| formula | space group | system | theory | remark | result |
|---|---|---|---|---|---|
| gaseous HfCp2Cl2 | - | name: dichlorobis(cyclopentadienyl)hafnium | B2GP-PLYP-D3(BJ)//ωB97X-D3(BJ) | not checked against measurements | ionisation energy (vertical) 8.55 eV; adiabatic ionization energy (AIE) 8.32 eV; vertical EA 0.05 eV; EA_ad 0.52 eV; anion VDE 0.84 eV |
| single Na interstitial in a-C:H with 36% H content | - | charge +1, Fermi level at mid-gap, mean over cells' lowest sites | HSE06 on r²SCAN geometries | not checked against measurements; the glass is a bond-switching model | solution energy with a gas-phase Na atom as reference -0.78 eV |
| SiH2Cl2 adsorbed on the clean α-Al2O3(0001) surface | - | coverage 0.73 per nm², intact | RPA+rSE@PBEsol//r²SCAN+rVV10 | not checked against measurements; at best metastable, as a reacted form is lower in r2SCAN+rVV10 | adsorption energy (negative if bound) -0.89 eV |
| gas-phase dissociation Si(CH2tBu)(OMe)3 → Si(OMe)3 + CH2tBu | - | - | r²SCAN-D4//ωB97X-D3(BJ) | not checked against measurements | D_0 3.66 eV |
| rock salt Al0.75Sc0.25N with Si on 12.5% of the cation sites and compensating vacancies on 4.17% of the cation sites | - | stress-free, one quasi-random Al28Sc12Si6N48 cell | LDA | the same calculation in r2SCAN+rVV10 missed its lab check | energy referenced to the wurtzite polymorph 92.7 meV per formula unit |
| bare Mo(110) surface | - | reaction MoO2Cl2 → MoO2Cl* + Cl* at a full inhibitor layer of HCOOH (bound by HCOOH → CHO2* + ½ H2; 7.2 per nm²), less one molecule per cell,, 1.54 nm² cell, gas at 10 Pa | transition-state theory on r²SCAN+rVV10 | not checked against measurements; with estimated vibrations | Arrhenius activation energy of the reaction from the adsorbed state at 400 °C 0.92 eV; log10(ν / s⁻¹) of the reaction out of the adsorbed state at 400 °C 13.2; base-10 logarithm of the unimolecular rate constant from the adsorbed state in s⁻¹ at 400 °C 6.4; log10 of the rate constant of the reverse reaction in s⁻¹ at 400 °C 12.6; log10(r_fwd / s⁻¹) per site at 400 °C, reverse reaction neglected 4.2 |
| amorphous In-Zn oxide (In:Zn = 1:3) | - | H atom (neighbours In at 1.83 Å (which has 4 O), Zn at 1.86 Å (3 O); nearest O at 2.56 and 2.76 Å) at an O vacancy holding two H (charge +1; as two H on metals; the missing O was bonded to 1 In and 3 Zn; nearest metals In at 1.9 Å, Zn at 2.1 Å, Zn at 2.2 Å, Zn at 2.4 Å and In at 3.3 Å) | HSE06 on r²SCAN geometries | a learned potential made the glass; the structure isn't a minimum in HSE06; this form is never the stable one in HSE06 | local s spin magnetization inside the PAW sphere 0.003 electrons |
| the reaction SiH2OC(CF3)(CHC(CF3)(O))* → hfac* + SiH2* on Ru(0001) | - | hfac: hexafluoroacetylacetonate | rev-vdW-DF2 | not checked against measurements | surface reaction energy ΔE, each adsorbate in its own cell -0.07 eV |
| amorphous InGaZnO_x (In/Ga/Zn molar ratio 10/1/1) | - | O atom (bonded to 2 In and 1 Ga; 3.60 Å from the defect) at interstitial H (charge +1; as a hydroxyl; nearest metals Zn at 2.4 Å, In at 2.6 Å, Ga at 2.6 Å, In at 2.7 Å and In at 2.8 Å) | LAK on r²SCAN geometries | such values missed their lab check; a learned potential made the glass | C_Q(¹⁷O) 2.39 MHz |
| 4H-SiC(0001), with one H on each top Si atom | - | band of the rock of CH3 bonded to Si (the 3rd highest in wavenumber of 3 such; one mode per cell) at the reacting site after the step Si-H* + SiMe3(NMe2) → Si-SiMe3* + HNMe2, 1.0 nm² cell | GGA-PBEsol | not checked against measurements; the product may have lower forms | per-cell infrared absorption intensity for light polarized normal to the surface 0.1 km/mol |
| wurtzite AlN with La on 8.33% of the cation sites, with the dopants filling whole columns along c | - | stress-free, Al44La4N48 cell | r²SCAN+rVV10 | the same calculation in HSE06 missed its lab check | computed band gap (counting any defect levels) 3.76 eV |
| gas-phase dissociative electron attachment e⁻ + AlPhCl2 → AlCl2⁻ + Ph | - | - | B2GP-PLYP-D3(BJ)//ωB97X-D3(BJ) | not checked against measurements | thermodynamic threshold (T = 0 K) 1.83 eV |
| clean NiSi(010) surface (indexed in Pnma with b as the shortest axis) | - | surface Si atom (bonded to 4 Ni and Si, and to Br of the adsorbate; 0.1 Å above the adsorbate-free surface's top heavy atom) beside reacted HBr (split into Br (on Si) and H (on Si)), coverage 0.89 per nm² | RPBE ΔSCF on r²SCAN+rVV10 geometries | its lab check passed, but had no case like this; the thin slab distorts; the surface is metastable, as it has a lower form; other products may be lower | silicon 2p3/2 electron binding energy below the Fermi level after calibration against a single experimental peak 99.82 eV; EB(Si 2p3/2) − EB(substrate Si 2p3/2) 0.14 eV |
| a-Si3N4 surface bearing 4.3 NH2 groups and 4.3 NH groups per nm² | - | (1-ethyl-1,4-cyclohexadiene)(ethylbenzene)ruthenium adsorbed on a full inhibitor layer of acetylacetone (enol) (bound by Hacac + NH2* → C5H7O2* + NH3; 3.4 per nm²), less one molecule per cell,, 1.16 nm² cell | r²SCAN+rVV10 | one patch of a glass that a learned potential made; the slab has a lower form | nearest molecule-to-inhibitor H-H distance 2.11 Å; Ru height of the precursor above the pristine layer's top heavy atom 1.9 Å; Q_Bader(adsorbate) 0.01 e |
| Li2CuSn2 | I4_1/amd, tetragonal | r2SCAN structure | HSE06 + Boltzmann transport with a constant relaxation time | the same calculation in r2SCAN missed its lab check on Hall coefficients for a constant mean free path | weak-field ordinary Hall coefficient at 295 K with the magnetic field along the a axis 4.10 ×10⁻¹⁰ m³/C; weak-field ordinary Hall constant at 295 K for a c-axis field (positive if hole-like) 2.38 ×10⁻¹⁰ m³/C; 295 K ordinary Hall coeff. (low field, avg. over directions, − for electrons, + for holes) 3.53 ×10⁻¹⁰ m³/C |
| Si(111) whose top-layer Si atoms each carry one H | - | etch step (*Si)SiF3 + HF(g) + H2O(g) → *SiH + H2O(g) + SiF4(g) (HF breaking the last Si-Si back bond, with H2O as the proton's relay; once the site has reacted with 2 HF), 1.15 nm² cell | RPBE//r²SCAN+rVV10 | not checked against measurements | E_ads of both molecules together before reaction (negative if bound) -0.27 eV; best-site net reaction energy including product desorption, relative to the separated reactants -1.99 eV; energy of the adsorbed products relative to the separated reactants, before desorption -0.91 eV |
| diamond-cubic germanium | Fd-3m, cubic | O_{Ge} defect, net spin 0 μB at charge 0 and 1 μB at charge -1 | DD-r²SCAN | it has rearranged away from the named sites; such barriers missed their lab check, and real ones can be far lower | non-radiative electron-capture barrier by Marcus theory, starting from charge state 0 0.39 eV; activation barrier for capture of a hole at charge -1, Marcus model 0.07 eV |
| an N dangling bond (backed by three Ga) with added H near the interface of Al2SiO5 on GaN(0001) | - | 1.2 Å into the GaN from interface 2, the N face, (000-1), of GaN against Al2SiO5 | r²SCAN | one site in one model; a lower structure may be missing; the same calculation in HSE06 missed its lab check | +1/0 CTL relative to the GaN VBM 0.30 eV |
| PtAl | P213 | free-standing 1.72 nm thick (110) film, 30 atomic layers, both faces Al-terminated and cut 0.65 Å above the next Al/Pt layer | r²SCAN | not checked against measurements | energy per atom relative to the bulk crystal at 0 K 0.203 eV atom⁻¹; excess energy per unit nominal surface area at 0 K 1.93 J/m^2 |
| single Ag atom on freestanding 1H-WSe2 monolayer with two adjacent Se vacancies in the top Se layer | - | where it lands from below | r²SCAN+rVV10 | - | electrons lost by Ag according to Bader charge analysis 0.45 e; site-projected moment of Ag (Hirshfeld scheme) 0.01 μB; total spin moment of the cell 1 μB; shortest Ag–Se interatomic distance 2.69 Å |
| wurtzite GaN | P63mc | Na on Ga's site, charge 0, spin 1, about Cs symmetry, nucleus: Ga with 4 N at 1.93 to 1.96 Å, 1.96 Å from the atom with the most spin, mean of 2 alike | r²SCAN on HSE06 geometries | - | nuclear quadrupole coupling constant (NQCC) of gallium-69 13.7 MHz; N↑ − N↓ in the atom's Voronoi cell -0.005 electrons |
| gas-phase reaction ReO3(NEtMe) → ReO3 + NEtMe | - | - | PBE0-D3(BJ) | - | Re-N internuclear distance to the outgoing ligand in the undissociated reactant 1.895 Å; total Wiberg-Mayer bond index to the leaving ligand 0.94; relaxed bond stiffness (inverse compliance) of the bond being cleaved 459 N/m; net Bader charge on the leaving group in the reactant -0.27 e; unrelaxed electronic dissociation energy 385 kJ/mol |
| the aqueous cleavage of the Si-H bond of Si(SiH3)3-H (a cluster model of silicon) by water | - | 3 further explicit waters, in pure water, associative path | LC-ωPBE-D3(BJ)/SMD//B3LYP-D4 | this method missed its lab check; the change with temperature is unreliable | log10 of the Eyring rate constant per bond (s⁻¹) in pure water at 80 °C -10.2; log10 of the Eyring rate constant per bond (s⁻¹) in pure water at 160 °C -7.5 |
| a free-standing (001) film of 10 cation layers cut from rutile (P42/mnm) TiO2 | - | 2×2 cell, with 12 H2O taken up on each face per 84 Å² cell | LDA on r²SCAN+rVV10 geometries | the same calculation in r2SCAN+rVV10 missed its lab check | surface energy σ (mean of both faces, relative to the crystal and free H2O at 0 K) -1.58 J/m^2; integral adsorption energy per H2O, starting from the uncovered film (negative for exothermic uptake) -1.385 eV |